formula & case & method & remark & reaction energy from the separated reactants to the adsorbed products [eV] & ΔE$_r$ for non-interacting reactants going to non-interacting products [eV] \\
\hline
β-Si3N4(0001) with 6.0 OH and 6.0 NH per nm² & reaction O-[C3H9Si]* + MoCl5 → O-MoCl4* + [C3H9Si]Cl at a full inhibitor layer of (dimethylamino)trimethylsilane (bound by SiMe3(NMe2) + H* → SiC3H9* + C2H7N; 2.0 per nm²), less one molecule per cell,, 1.50 nm² cell & rev-vdW-DF2//r2SCAN+rVV10 & not checked against measurements; the slab has a lower form & -0.26 & 0.15 \\